DFT results

formula	case	method	remark	computed band gap of the thin slab before the reaction step, including surface states [eV]	vacuum-aligned HOMO level of the starting slab [eV]	position of the slab's lowest empty level prior to reaction, with the vacuum level set to zero [eV]	computed E_gap (thin slab, incl. surface states, TS) [eV]
amorphous Si2N2O with surface concentrations [NH2] = 1.7 nm⁻², [OH] = 3.4 nm⁻² and [NH] = 3.4 nm⁻²	etch step (*O)Si(OH)3 + H2O(g) + H2O(g) → *OH + H2O(g) + Si(OH)4(g) (H2O breaking the last Si-O back bond, with a second H2O as the proton's relay; once the site has reacted with 2 H2O), surface Si with pre-reaction bonds to O of 1.62, 1.62, 1.63 and 1.63 Å, of which the 1.62 Å one breaks, lateral cell area 1.18 nm²	HSE06-D3(BJ)//r²SCAN+rVV10	one patch of a glass that a learned potential made; one site of one small amorphous model; the surface is metastable, as it has a lower form	5.28	-6.52	-1.23	5.21